DFT results

r2SCAN predicts that Re16CuB24 (No. 164) has a V/N of 9.9 Å^3/atom. HSE06 gives ZnTe2 (No. 113) a calculated E_gap of 1.42 eV. r2SCAN predicts that ZnBe4O5 (No. 4) has a net magnetic moment μ of 0.00 μB/atom. r2SCAN gives CaLa2ZrO6 (No. 14) a V/N of 14.6 Å^3/atom.